DFT results

According to r2SCAN ΔSCF on r2SCAN+rVV10 geometries, a Cl atom (bonded to Ta; Cl-Ta 2.32 Å) of intact adsorbed TaCl5 on InGaZnO4 (amorphous, bare surface) (coverage = 0.86/nm2) (remark: not checked against measurements; one small patch, and a learned potential made the glass; partly dissociated, with a bond stretched by over 18%; a bond of the surface opens) has a Cl 2p3/2 core-level shift vs. the mean of the 5 Cl atoms bonded to Ta in gas-phase TaCl5 of -1.45 eV, a Cl 2p3/2 CLS, initial-state component, relative to Cl bonded to Ta in TaCl5(g), 5-atom mean of -0.57 eV and a screening contribution to the Cl 2p3/2 CLS with respect to Cl bonded to Ta in TaCl5(g), averaged over 5 such reference atoms of -0.88 eV.
According to RPBE ΔSCF on r2SCAN+rVV10 geometries, a Cl atom (in Cl3Ti; bonded to Ti, and to W of the surface; one of 2 alike) of the adsorbed product of the step TiCl4 → TiCl3* + Cl* on clean W(110) (coverage = 0.88/nm2) (remark: not checked against measurements; the product may have lower forms) has a ΔBE(Cl 2p3/2) vs. Cl bonded to Ti in TiCl4(g) (adsorbate-free surface work function Φ added) of -2.25 eV.
At the HSE06 ΔSCF on r2SCAN+rVV10 geometries level, a Cl atom (bonded to Ti of the surface) of the adsorbed product of the step TiCl4 → TiCl3* + Cl* on clean (110) face of TiO2 in the rutile structure (coverage = 0.87/nm2) (remark: not checked against measurements; the product may have lower forms) shows a chemical shift ΔEb of the chlorine 2p3/2 binding energy relative to chlorine bonded to titanium in TiCl4 vapour of -2.04 eV.
According to RPBE ΔSCF on r2SCAN+rVV10 geometries, a Cl atom (bonded to Al of the surface) of reacted Si2Cl6 (split into Cl5Si2 (on Al) and Cl (on Al)) on bare Al(111) (coverage 0.91 per nm²) (remark: not checked against measurements; other products may be lower) has a ΔBE(Cl 2p3/2) vs. Cl bonded to Si in Si2Cl6(g) (adsorbate-free surface work function Φ added) of -4.19 eV.
At the HSE06 ΔSCF on r2SCAN+rVV10 geometries level, a Cl atom (bonded to Mo; Cl-Mo 2.42 Å) of intact adsorbed MoO2Cl2 on clean (110)-oriented InP surface (coverage = 0.68/nm2) (remark: not checked against measurements; less sure, as electrons probably drifted into a level that the hole pulls down) shows a chemical shift ΔEb of the chlorine 2p3/2 binding energy relative to chlorine bonded to molybdenum in MoO2Cl2 vapour of -3.46 eV.
According to r2SCAN ΔSCF on r2SCAN+rVV10 geometries, a Cl atom (in Cl3Ti; bonded to Ti, and to Pt of the surface; one of 2 alike) of the adsorbed product of the step TiCl4 → TiCl3* + Cl* on clean Pt(111) (coverage = 0.94/nm2) (remark: not checked against measurements; the program warned about the relaxation's electronic state; the product may have lower forms) has a ΔBE(Cl 2p3/2) vs. Cl bonded to Ti in TiCl4(g) (adsorbate-free surface work function Φ added) of -2.08 eV, a Cl 2p3/2 BE shift, initial-state part (adsorbate-free surface WF added, reference: Cl bonded to Ti in gas-phase TiCl4) of 0.51 eV and an electronic relaxation part of the work-function-corrected chlorine 2p3/2 XPS shift vs. Cl attached to Ti in TiCl4 vapour (Φ of the adsorbate-free surface added) of -2.59 eV.
According to HSE06 ΔSCF on r2SCAN+rVV10 geometries, a Cl atom (in ClF, which has no bond to the surface; bonded to F) of reacted ClF3 (split into ClF (with no bond to the surface), CH3F (with CH3 from the slab, with no bond to the surface) and F (on Si)) on Si(111) slab with every first-layer Si terminated by a single CH3 (coverage = 0.87/nm2) (remark: not checked against measurements; other products may be lower; less sure, as electrons probably drifted into a level that the hole pulls down; a charge-transfer final state, so the main line may lie higher) has a Cl 2p3/2 binding energy shift relative to Cl bonded to 3 F in gas-phase ClF3 of -8.97 eV.
At the r2SCAN ΔSCF on r2SCAN+rVV10 geometries level, a Cl atom (bonded to 2 Ga of the surface) of reacted SiHCl3 (split into Cl2HSi (on Ga and O) and Cl (on Ga)) on clean (010) surface of β-Ga2O3 (coverage = 0.73/nm2) (remark: not checked against measurements; the surface is metastable, as it has a lower form; other products may be lower) shows a chemical shift ΔEb of the chlorine 2p3/2 binding energy relative to chlorine bonded to silicon in SiHCl3 vapour of -1.13 eV, an initial-state component of the Cl 2p3/2 binding energy shift with respect to Cl bound to Si in gaseous SiHCl3 of 0.54 eV and a final-state relaxation contribution to the Cl 2p3/2 chemical shift from chlorine bonded to silicon in the free SiHCl3 molecule of -1.67 eV.
At the r2SCAN ΔSCF on r2SCAN+rVV10 geometries level, a Cl atom (bonded to Nb; Cl-Nb 2.32 Å; one of 4 alike) of intact adsorbed NbCl5 on α-cristobalite SiO2(101) surface with 2.4 OSi(CH3)3 and 2.4 OH groups per nm² (coverage = 0.61/nm2) (remark: not checked against measurements; one of several forms of this termination) shows a Cl 2p3/2 core-level shift vs. the mean of the 5 Cl atoms bonded to Nb in gas-phase NbCl5 of -1.97 eV, a Cl 2p3/2 CLS, initial-state component, relative to Cl bonded to Nb in NbCl5(g), 5-atom mean of -1.05 eV and a screening contribution to the Cl 2p3/2 CLS with respect to Cl bonded to Nb in NbCl5(g), averaged over 5 such reference atoms of -0.92 eV.
At the r2SCAN ΔSCF on r2SCAN+rVV10 geometries level, a Cl atom (in Cl3Si; bonded to Si, and to Hf of the surface) of the adsorbed product of the step SiCl4 → SiCl3* + Cl* on bare monoclinic-phase HfO2 (-111) substrate (coverage = 0.76/nm2) (remark: not checked against measurements; the product may have lower forms) shows a chemical shift ΔEb of the chlorine 2p3/2 binding energy relative to chlorine bonded to silicon in SiCl4 vapour of -1.09 eV, an initial-state component of the Cl 2p3/2 binding energy shift with respect to Cl bound to Si in gaseous SiCl4 of 0.20 eV and a final-state relaxation contribution to the Cl 2p3/2 chemical shift from chlorine bonded to silicon in the free SiCl4 molecule of -1.29 eV.
At the r2SCAN ΔSCF on r2SCAN+rVV10 geometries level, a Cl atom (in Cl4Mo; bonded to Mo, and to 2 Ni of the surface; one of 2 alike) of the adsorbed product of the step MoCl5 → MoCl4* + Cl* on clean Ni(111) (coverage = 1.20/nm2) (remark: not checked against measurements; the product may have lower forms) shows a ΔBE(Cl 2p3/2) vs. Cl bonded to H in HCl(g) (adsorbate-free surface work function Φ added) of -3.88 eV, a Cl 2p3/2 BE shift, initial-state part (adsorbate-free surface WF added, reference: Cl bonded to H in gas-phase HCl) of 0.40 eV and an electronic relaxation part of the work-function-corrected chlorine 2p3/2 XPS shift vs. Cl attached to H in HCl vapour (Φ of the adsorbate-free surface added) of -4.28 eV.
According to PBEsol ΔSCF on r2SCAN+rVV10 geometries, a Cl atom (bonded to 3 Ir of the surface) of reacted MoOCl4 (split into Cl3MoO (on Ir and O) and Cl (on Ir)) on 0.25 ML O(fcc)/Ir(111)-(2×2) (coverage = 0.98/nm2) (remark: not checked against measurements; other products may be lower) has a ΔBE(Cl 2p3/2) vs. Cl bonded to Mo in MoOCl4(g) (adsorbate-free surface work function Φ added) of -1.41 eV.
According to HSE06 ΔSCF on r2SCAN+rVV10 geometries, a Cl atom (bonded to Hf; one of 4 alike) of intact adsorbed HfCl4 on OH/H-terminated Si0.5Ge0.5(100) (OH on Si and H on Ge of each dimer, alternating sides along the row) (coverage = 0.82/nm2) (remark: not checked against measurements; one random arrangement of the alloy) has a chemical shift ΔEb of the chlorine 2p3/2 binding energy relative to chlorine bonded to hafnium in HfCl4 vapour of -2.03 eV.
According to PBEsol ΔSCF on r2SCAN+rVV10 geometries, a Cl atom (bonded to Al of the surface) of reacted ZrCl4 (split into Cl3Zr (on Al and O) and Cl (on Al)) on bare amorphous Al2O3 (coverage 0.90 per nm²) (remark: not checked against measurements; one small patch, and a learned potential made the glass; other products may be lower) has a chemical shift ΔEb of the chlorine 2p3/2 binding energy relative to chlorine bonded to zirconium in ZrCl4 vapour of -1.75 eV.
At the PBEsol ΔSCF on r2SCAN+rVV10 geometries level, a Cl atom (bonded to 2 Cu of the surface) of the adsorbed product of the step MoO2Cl2 → MoO2Cl* + Cl* on clean Cu(110) (coverage = 0.93/nm2) (remark: not checked against measurements; not fully relaxed in its magnetic state; the product may have lower forms) shows a ΔBE(Cl 2p3/2) vs. Cl bonded to Mo in MoO2Cl2(g) (adsorbate-free surface work function Φ added) of -3.89 eV.
According to PBEsol ΔSCF on r2SCAN+rVV10 geometries, a Cl atom (bonded to W, and to 2 Rh of the surface; one of 2 alike) of intact adsorbed WCl6 on clean Rh(111) (coverage = 1.01/nm2) (remark: not checked against measurements; at best metastable, as a reacted form is lower) has a ΔBE(Cl 2p3/2) vs. Cl bonded to W in WCl6(g) (adsorbate-free surface work function Φ added) of -1.23 eV.